{"compound": "alpha-HgNa", "system": "r2SCAN structure, axes c < a < b", "method": "HSE06 + Boltzmann transport with a constant mean free path", "remark": "not checked against measurements", "orbital contribution to the transverse MR ratio (3-axis avg., B·λ = 100 T·nm) [%]": 3.3, "orbital contribution to the transverse MR ratio (3-axis avg., B·λ = 1000 T·nm) [%]": 69, "longitudinal orbital magnetoresistance Δρ/ρ at Bℓ = 100 T nm, averaged over three axes [%]": 1.5, "longitudinal orbital magnetoresistance Δρ/ρ at Bℓ = 1000 T nm, averaged over three axes [%]": 24}
{"compound": "AgBi6S9", "space_group": "C2/m", "system": "r2SCAN structure, axes b < a < c", "method": "HSE06 + Boltzmann transport with a constant mean free path", "remark": "not checked against measurements; without dispersion, so weakly bound layers or chains may lie too far apart", "orbital contribution to the transverse MR ratio (3-axis avg., B·λ = 100 T·nm) [%]": 3.5, "orbital contribution to the transverse MR ratio (3-axis avg., B·λ = 1000 T·nm) [%]": 100, "longitudinal orbital magnetoresistance Δρ/ρ at Bℓ = 100 T nm, averaged over three axes [%]": 3.8, "longitudinal orbital magnetoresistance Δρ/ρ at Bℓ = 1000 T nm, averaged over three axes [%]": 45}
{"compound": "CuNiSb2", "space_group": "P-3m1", "system": "r2SCAN structure", "method": "HSE06 + Boltzmann transport with a constant mean free path", "remark": "not checked against measurements", "orbital contribution to the transverse MR ratio (3-axis avg., B·λ = 100 T·nm) [%]": 1.2, "orbital contribution to the transverse MR ratio (3-axis avg., B·λ = 1000 T·nm) [%]": 34, "longitudinal orbital magnetoresistance Δρ/ρ at Bℓ = 100 T nm, averaged over three axes [%]": 0.71, "longitudinal orbital magnetoresistance Δρ/ρ at Bℓ = 1000 T nm, averaged over three axes [%]": 20}
{"compound": "Pd3Pb2Te2", "space_group": "Pmmn", "system": "r2SCAN structure, axes a < c < b", "method": "HSE06 + Boltzmann transport with a constant mean free path", "remark": "not checked against measurements", "orbital contribution to the transverse MR ratio (3-axis avg., B·λ = 100 T·nm) [%]": 2.1, "orbital contribution to the transverse MR ratio (3-axis avg., B·λ = 1000 T·nm) [%]": 61, "longitudinal orbital magnetoresistance Δρ/ρ at Bℓ = 100 T nm, averaged over three axes [%]": 1.1, "longitudinal orbital magnetoresistance Δρ/ρ at Bℓ = 1000 T nm, averaged over three axes [%]": 16}
{"compound": "Cd2AuAg", "space_group": "Fm-3m", "system": "r2SCAN structure", "method": "HSE06 + Boltzmann transport with a constant mean free path", "remark": "not checked against measurements; the lattice has imaginary phonons at 295 K in one or more functionals", "orbital contribution to the transverse MR ratio (3-axis avg., B·λ = 100 T·nm) [%]": 0.62, "orbital contribution to the transverse MR ratio (3-axis avg., B·λ = 1000 T·nm) [%]": 22, "longitudinal orbital magnetoresistance Δρ/ρ at Bℓ = 100 T nm, averaged over three axes [%]": 0.32, "longitudinal orbital magnetoresistance Δρ/ρ at Bℓ = 1000 T nm, averaged over three axes [%]": 11}
{"compound": "W2N", "space_group": "I41/amd", "system": "r2SCAN structure", "method": "r2SCAN+SOC + Boltzmann transport with a constant mean free path", "remark": "not checked against measurements; the lattice has imaginary phonons at 295 K in one or more functionals", "orbital contribution to the transverse MR ratio (3-axis avg., B·λ = 100 T·nm) [%]": 0.98, "orbital contribution to the transverse MR ratio (3-axis avg., B·λ = 1000 T·nm) [%]": 38, "longitudinal orbital magnetoresistance Δρ/ρ at Bℓ = 100 T nm, averaged over three axes [%]": 0.48, "longitudinal orbital magnetoresistance Δρ/ρ at Bℓ = 1000 T nm, averaged over three axes [%]": 16}
{"compound": "TlPt5As", "space_group": "P4/mmm", "system": "r2SCAN structure", "method": "PBEsol + Boltzmann transport with a constant mean free path", "remark": "not checked against measurements", "orbital contribution to the transverse MR ratio (3-axis avg., B·λ = 100 T·nm) [%]": 1.5, "orbital contribution to the transverse MR ratio (3-axis avg., B·λ = 1000 T·nm) [%]": 45, "longitudinal orbital magnetoresistance Δρ/ρ at Bℓ = 100 T nm, averaged over three axes [%]": 0.39, "longitudinal orbital magnetoresistance Δρ/ρ at Bℓ = 1000 T nm, averaged over three axes [%]": 10}
{"compound": "SnGaSr", "space_group": "P63/mmc", "system": "r2SCAN structure", "method": "HSE06 + Boltzmann transport with a constant mean free path", "remark": "not checked against measurements", "orbital contribution to the transverse MR ratio (3-axis avg., B·λ = 100 T·nm) [%]": 1.0, "orbital contribution to the transverse MR ratio (3-axis avg., B·λ = 1000 T·nm) [%]": 64, "longitudinal orbital magnetoresistance Δρ/ρ at Bℓ = 100 T nm, averaged over three axes [%]": 0.20, "longitudinal orbital magnetoresistance Δρ/ρ at Bℓ = 1000 T nm, averaged over three axes [%]": 5.3}
{"compound": "Lu5Ge3", "space_group": "P63/mcm", "system": "r2SCAN structure", "method": "PBEsol + Boltzmann transport with a constant mean free path", "remark": "not checked against measurements", "orbital contribution to the transverse MR ratio (3-axis avg., B·λ = 100 T·nm) [%]": 2.1, "orbital contribution to the transverse MR ratio (3-axis avg., B·λ = 1000 T·nm) [%]": 41, "longitudinal orbital magnetoresistance Δρ/ρ at Bℓ = 100 T nm, averaged over three axes [%]": 0.88, "longitudinal orbital magnetoresistance Δρ/ρ at Bℓ = 1000 T nm, averaged over three axes [%]": 13}
{"compound": "Heusler Cu2TiIn", "space_group": "Fm-3m", "system": "r2SCAN structure", "method": "r2SCAN+SOC + Boltzmann transport with a constant mean free path", "remark": "not checked against measurements", "orbital contribution to the transverse MR ratio (3-axis avg., B·λ = 100 T·nm) [%]": 0.18, "orbital contribution to the transverse MR ratio (3-axis avg., B·λ = 1000 T·nm) [%]": 9.8, "longitudinal orbital magnetoresistance Δρ/ρ at Bℓ = 100 T nm, averaged over three axes [%]": 0.26, "longitudinal orbital magnetoresistance Δρ/ρ at Bℓ = 1000 T nm, averaged over three axes [%]": 13}
{"compound": "GaCa", "space_group": "Cmcm", "system": "r2SCAN structure, axes a < c < b", "method": "LAK + Boltzmann transport with a constant mean free path", "remark": "not checked against measurements; the lattice has imaginary phonons at 295 K in one or more functionals", "orbital contribution to the transverse MR ratio (3-axis avg., B·λ = 100 T·nm) [%]": 0.71, "orbital contribution to the transverse MR ratio (3-axis avg., B·λ = 1000 T·nm) [%]": 24, "longitudinal orbital magnetoresistance Δρ/ρ at Bℓ = 100 T nm, averaged over three axes [%]": 0.19, "longitudinal orbital magnetoresistance Δρ/ρ at Bℓ = 1000 T nm, averaged over three axes [%]": 5.2}
{"compound": "Al2Zn2Ca", "space_group": "I4/mmm", "system": "r2SCAN structure", "method": "HSE06 + Boltzmann transport with a constant mean free path", "remark": "not checked against measurements", "orbital contribution to the transverse MR ratio (3-axis avg., B·λ = 100 T·nm) [%]": 1.3, "orbital contribution to the transverse MR ratio (3-axis avg., B·λ = 1000 T·nm) [%]": 33, "longitudinal orbital magnetoresistance Δρ/ρ at Bℓ = 100 T nm, averaged over three axes [%]": 0.68, "longitudinal orbital magnetoresistance Δρ/ρ at Bℓ = 1000 T nm, averaged over three axes [%]": 13}